Calculated properties

[DFT-r2SCAN] SrIBr in Pnma: volume = 34 Å^3/atom
[DFT-HSE06] HCl in P6_3mc: calculated minimum direct band gap = 7.011 eV
[DFT-HSE06] In3GaS3Se3 in R3: volume = 23 Å^3/atom
[OFR2] SbRh3 in Pm-3m, biaxially strained by -2.4% in the (001) plane: DOS within ~0.2 eV of EF = 0.539 states/eV per atom, Fermi-surface average of vF = 3.495 10⁵ m/s, strain energy per atom = 20.96 meV per atom, direction-averaged in-plane stress σip (positive for tension) = -9.410 GPa
[PET-OMAD-S+D3(BJ) (machine-learned potential)] ScAl5N6 in P31m: Voigt–Reuss–Hill shear modulus = 95.88 GPa, Young's modulus (Voigt–Reuss–Hill average) = 246.9 GPa, elastic constant C11 = 339.2 GPa, elastic constant C12 = 150.1 GPa, elastic constant C13 = 123.5 GPa, elastic constant C33 = 281.6 GPa
[DFT-PBEsol] Hf2TiSiC4 in P3m1: effective mass of electrons = 0.50 m0
[DFT-HSE06] BaZnAgGe2 in I-4m2: DOS within ~0.2 eV of EF = 0.233 states/eV per atom
[DFT-PBEsol] Ta2NbCo6Ga3 in Immm: calculated electronic band gap = 0.0 eV
[GW (G₀W₀@r²SCAN)] LaZr2NbO8 in I-4: calculated electronic band gap = 5.3 eV
[DFT-HSE06] Ti2YS in R3m: calculated electronic band gap = 0.0 eV
[SevenNet-0+D3(BJ) (machine-learned potential)] BaSr2SiO5 in Fmmm (remark: doubtful: the cell and its end members may not have kept one structure): ΔH_mix relative to Ba3SiO5 (I4/mcm) and Sr3SiO5 (I4/mcm) = 48.82 meV per atom
[WC] Sr2HfSe4 in I4/mmm (remark: doubtful: it includes the strain energy of another functional's geometry): formation enthalpy = -1.6 eV/atom